Simulation summary

r²SCAN+rVV10 run on Na/1H-WS₂ free-standing monolayer with a four-S vacancy cluster made of two adjacent empty columns (one Na atom), relaxed adsorption geometry finished: Bader charge of Na = 0.89 e, Hirshfeld moment of Na = 0.00 μB, net spin moment = 1 μB, shortest Na-W distance = 3.25 Å
r²SCAN run on an extra Na atom in amorphous AlN, charge +1, mean over cells' lowest sites (remark: a learned potential made the glass) finished: Bader charge of Na = 0.83 e, net spin moment = 0 μB
r²SCAN run on sodium interstitial in amorphous TiSi, initial guess: largest voids, structure relaxed, mean across sites (remark: a learned potential made the glass) finished: Bader charge of Na (at rest) = 0.75 e, Bader volume of Na (at rest) = 7.3 Å³, magnetic moment of Na (at rest) = 0.0 μB, distance from Na to its nearest atom (at rest) = 2.63 Å
r²SCAN+rVV10 run on Na adatom on a free-standing 1T-PtS₂ monolayer containing a single top-layer S vacancy, relaxed adsorption geometry, approach from above finished: Bader charge of Na = 0.90 e, Hirshfeld moment of Na = 0.00 μB, net spin moment = 1 μB, shortest Na-Pt distance = 2.99 Å